DFT results

| compound | system | method | remark | result |
|---|---|---|---|---|
| α-cristobalite SiO2(101) with 4.9 single Si-OH groups per nm² | reaction O-SbCl2* + H → O-SbCl* + HCl (ligand's removal by a hydrogen atom; following O-H* + SbCl3 → O-SbCl2* + HCl; the grafted Sb is bonded to one O of the surface), 1.63 nm² cell | RPBE//r2SCAN+rVV10 | not checked against measurements | forward reaction barrier from the adsorbed state 0.03 eV; transition state energy with respect to the isolated reactants 0.10 eV; reverse barrier height with respect to the products in their adsorbed state 1.09 eV; E_a,overall incl. desorption (largest energy increase from any state to a later one) 0.10 eV |
| (2×1)-reconstructed Si0.5Ge0.5(100) surface with each dimer atom terminated by one hydrogen atom | etch step (*Ge)(*Si)Si(OH)2 + H2O(g) + H2O(g) → (*Ge)Si(OH)3 + *SiH + H2O(g) (H2O breaking the Si-Si back bond, with a second H2O as the proton's relay; once the site has reacted with 1 H2O), at the Si that starts bonded to O at 1.64, O at 1.65, Si at 2.36 and Ge at 2.41 Å, whose 2.36 Å bond breaks, 1.22 nm² cell | HSE06-D3(BJ)//r2SCAN+rVV10 with a ωB97M-V cluster correction | r2SCAN+rVV10 missed its lab check on barriers; a lower path may exist; one random arrangement of the alloy; other bonds change too; the relay never takes the proton | ΔE‡ relative to the adsorbed reactants 1.46 eV; barrier height relative to the separated reactants 0.50 eV; energy barrier for the back reaction from the adsorbed product complex 2.86 eV; effective activation energy E_a,eff (largest rise from any state to any subsequent state, desorption included) 1.53 eV |